Simulation summary

HSE06 ΔSCF gives an As atom (bonded to 3 Ga at 2.43 to 2.44 Å and 1 Al at 2.44 Å; 2.8 Å from the defect's centre; 5.0 Å into the Al0.25Ga0.75As from the interface) at interstitial H (charge -1; 4.8 Å into the Al0.25Ga0.75As from the interface) in a stack of epitaxial Al0.25Ga0.75As constrained to the in-plane lattice of its GaAs(001) substrate (remark: atoms' shifts narrowly missed their lab check; one small model of the interface; the alloy is an ordered stand-in) a change in the same atom's As 3d binding energy on introducing the defect of -0.46 eV.